First-principles data

| Crystal | Symmetry | Method | Remark | Heat of formation [eV per atom] |
|---|---|---|---|---|
| SrAg2Se2 | P-3m1 | BLYP | - | -0.94 |
| Ga3AlSb2P2 | #35 | MS1 | - | -0.26 |
| Zn6S3Se2Te | R3m | AM05 | doubtful: it includes the strain energy of another functional's geometry | -0.63 |
| Sn2SiS3Se3 | P3m1 | DFT (LDA) | - | -0.39 |
| Zn2Ga2Sn2BiSb5 | #5 | DFT-PBEsol | - | 0.00 |
| ScInSe2 | #38 | hybrid DFT (HSE06) | - | -1.10 |
| L10 VPt | - | vdW-DF3-opt1 | - | -0.57 |
| Y2TeSe3 | #115 | hybrid DFT (HSE06) | doubtful: it includes the strain energy of another functional's geometry | -1.64 |
| LiYS2 | #123 | DFT-PBEsol | - | -1.83 |
| TaCr2N | Cmmm | RPA@r²SCAN | - | -0.43 |
| CdHgZn2Te4 | I-4 | DFT (r2SCAN) | - | -0.47 |
| TiZr2Zn3 | #123 | DFT (LDA) | - | -0.28 |
| Bi4Al3GaO12 | #2 | OFR2 | - | -2.00 |
| CrCoNi2 | #123 | RPA@PBEsol | doubtful: it includes the strain energy of another functional's geometry | 0.07 |
| MoNiAu2 | #99 | MS-B86bl | doubtful: it includes the strain energy of another functional's geometry | 0.04 |
| BaPb2I6 | R-3m | rev-vdW-DF2 | doubtful: it includes the strain energy of another functional's geometry | -1.31 |
| Mg2Y3Sn | #164 | DFT-PBEsol | - | -0.38 |
| YTaN2 | #194 | MS-B86bl | - | -1.33 |
| Hf3CN2 | #139 | DFT (r2SCAN) | - | -1.78 |
| TlGaTe2 (thallium gallium ditelluride) | #156 | rVV10 | - | -0.14 |
| Li2CaSe2 | #164 | r²SCAN+rVV10 | - | -1.80 |
| LaIr2Zn2 | #139 | DFT (LDA) | doubtful: it includes the strain energy of another functional's geometry | -0.33 |
| Ag7AuSn2Sb2 | #42 | rMS-RPBEl | doubtful: it includes the strain energy of another functional's geometry | -0.02 |
| NaBaAs | P-6m2 | DFT (LDA) | - | -0.75 |
| CsK2P | #225 | RPA@r²SCAN | - | -0.30 |
| PdSb2 (palladium diantimonide) | #58 | SCAN | - | -0.42 |
| Zn3Si | #47 | RPA@r²SCAN | doubtful: it includes the strain energy of another functional's geometry | 0.22 |
| MgYNO | P4/mmm | DFT-PBEsol | - | -2.20 |
| Ti2Si | #71 | DFT-PBEsol | - | -0.57 |
| TiB3 | #12 | DFT (r2SCAN) | - | -0.56 |
| MnTaGaC | #164 | DFT-PBEsol | - | -0.37 |
| Al2Ga2P2AsSb | #25 | PBEsol+D3(BJ)-ATM+SOC | - | -0.28 |